Simulation summary

r2SCAN + Landauer transport predicts that Mo substitutionals on Ti sites at the (131) TB in C54 TiSi2 (solute loading 1.37 atoms nm⁻², a the shortest axis, c the longest) (remark: this method missed its lab check on pure metals' clean boundaries; the solute hardly binds there; the solute's site lies off the boundary plane; may not be converged) has a change in specific resistance relative to the clean grain boundary of 0.32 fΩ m², a specific resistance of 2.26 fΩ m², a 1 − T̄ (T̄ = mean electron transmission probability) of 58.5 % and a Landauer conductance per unit cross-sectional area of 0.2587 ×10¹⁵ S/m². LAK + Landauer transport gives Zn at the Σ9 (114)[1-10] symmetric tilt grain boundary in fcc Ir (Ir-site substitution, solute areal density 0.8 nm⁻²) (remark: the same calculation in r2SCAN missed its lab check on pure metals' clean boundaries; a lower structure may exist; may not be converged) a change in specific resistance relative to the clean grain boundary of 0.031 fΩ m², a specific resistance of 0.601 fΩ m², a 1 − T̄ (T̄ = mean electron transmission probability) of 54.7 % and a Landauer conductance per unit cross-sectional area of 0.9112 ×10¹⁵ S/m². r2SCAN + Landauer transport gives the Ni-decorated Σ9 (221)[1-10] symmetric tilt grain boundary in bcc Mo (Mo-site substitution, solute areal density 3.36 nm⁻²) (remark: this method missed its lab check on pure metals' clean boundaries; may not be converged) a change in specific resistance relative to the clean grain boundary of 0.058 fΩ m², a specific resistance of 0.952 fΩ m², a 1 − T̄ (T̄ = mean electron transmission probability) of 53.3 % and a Landauer conductance per unit cross-sectional area of 0.5596 ×10¹⁵ S/m². LDA + Landauer transport gives Co at the Σ9 (114)[1-10] symmetric tilt grain boundary in fcc Rh (Rh-site substitution, solute areal density 0.82 nm⁻²) (remark: the same calculation in r2SCAN missed its lab check on pure metals' clean boundaries; what a magnetic solute adds depends strongly on the functional; may not be converged) a change in specific resistance relative to the clean grain boundary of 0.010 fΩ m², a specific resistance of 0.428 fΩ m², a 1 − T̄ (T̄ = mean electron transmission probability) of 50.2 % and a Landauer conductance per unit cross-sectional area of 1.174 ×10¹⁵ S/m². LAK + Landauer transport gives Ti at the Σ19 (331)[1-10] symmetric-tilt GB of fcc Al (Al-site substitution, solute areal density 5.75 nm⁻²) (remark: the same calculation in r2SCAN missed its lab check on pure metals' clean boundaries; may not be converged) a change in specific resistance relative to the clean grain boundary of 0.703 fΩ m², a specific resistance of 1.09 fΩ m², a 1 − T̄ (T̄ = mean electron transmission probability) of 59.3 % and a Landauer conductance per unit cross-sectional area of 0.5466 ×10¹⁵ S/m². PBEsol + Landauer transport predicts that Mg impurity at the hcp Ru (20-21)[1-210] symmetric tilt GB (Ru-site substitution, solute areal density 4.18 nm⁻²) (remark: the same calculation in r2SCAN missed its lab check on pure metals' clean boundaries; may not be converged) has a change in specific resistance relative to the clean grain boundary of 0.324 fΩ m², a specific resistance of 0.796 fΩ m², a 1 − T̄ (T̄ = mean electron transmission probability) of 54.3 % and a Landauer conductance per unit cross-sectional area of 0.6823 ×10¹⁵ S/m². PBEsol + Landauer transport predicts that the Si-decorated Σ9 (114)[1-10] symmetric tilt grain boundary in bcc W (W-site substitution, solute areal density 4.69 nm⁻²) (remark: the same calculation in r2SCAN missed its lab check on pure metals' clean boundaries; may not be converged) has a change in specific resistance relative to the clean grain boundary of 0.85 fΩ m², a specific resistance of 2.07 fΩ m², a 1 − T̄ (T̄ = mean electron transmission probability) of 66.4 % and a Landauer conductance per unit cross-sectional area of 0.3205 ×10¹⁵ S/m². r2SCAN + Landauer transport predicts that Ni substituting for Al at the Σ5 (310)[001] symmetric tilt grain boundary in L12 Al3Sc (1.89 solute atoms per nm²) (remark: this method missed its lab check on pure metals' clean boundaries; may not be converged) has a change in specific resistance relative to the clean grain boundary of 0.16 fΩ m², a specific resistance of 1.95 fΩ m², a 1 − T̄ (T̄ = mean electron transmission probability) of 53.0 % and a Landauer conductance per unit cross-sectional area of 0.2715 ×10¹⁵ S/m². LAK + Landauer transport predicts that Ta substituting for Al at the Σ3 (111)[1-10] symmetric tilt grain boundary in CsCl-type RuAl (boundary loaded with 1.62 solute atoms per nm²) (remark: the same calculation in r2SCAN missed its lab check on pure metals' clean boundaries; the solute hardly binds there; the solute's site lies off the boundary plane; may not be converged) has a change in specific resistance relative to the clean grain boundary of -0.1 fΩ m², a specific resistance of 1.43 fΩ m², a 1 − T̄ (T̄ = mean electron transmission probability) of 66.5 % and a Landauer conductance per unit cross-sectional area of 0.4642 ×10¹⁵ S/m². r2SCAN + Landauer transport gives W substituting for Al at the Σ5 (310)[001] symmetric tilt grain boundary in θ-CuAl2 (boundary loaded with 1.1 solute atoms per nm²) (remark: this method missed its lab check on pure metals' clean boundaries; may include another fault beside the boundary; may not be converged) a change in specific resistance relative to the clean grain boundary of 0.268 fΩ m², a specific resistance of 0.770 fΩ m², a 1 − T̄ (T̄ = mean electron transmission probability) of 41.6 % and a Landauer conductance per unit cross-sectional area of 0.5405 ×10¹⁵ S/m². r2SCAN + Landauer transport predicts that Mn at the Σ19 (331)[1-10] symmetric-tilt GB of fcc Cu (Cu-site substitution, solute areal density 3.59 nm⁻²) (remark: this method missed its lab check on pure metals' clean boundaries; what a magnetic solute adds depends strongly on the functional; may not be converged) has a change in specific resistance relative to the clean grain boundary of 0.093 fΩ m², a specific resistance of 0.348 fΩ m², a 1 − T̄ (T̄ = mean electron transmission probability) of 28.7 % and a Landauer conductance per unit cross-sectional area of 0.8248 ×10¹⁵ S/m². r2SCAN + Landauer transport predicts that NiAl (CsCl-type) Σ7(321)[-111] STGB with P substituted for Ni (boundary loaded with 3.26 solute atoms per nm²) (remark: this method missed its lab check on pure metals' clean boundaries; the solute changed the boundary's structure; may not be converged) has a change in specific resistance relative to the clean grain boundary of 0.492 fΩ m², a specific resistance of 1.23 fΩ m², a 1 − T̄ (T̄ = mean electron transmission probability) of 56.3 % and a Landauer conductance per unit cross-sectional area of 0.4570 ×10¹⁵ S/m².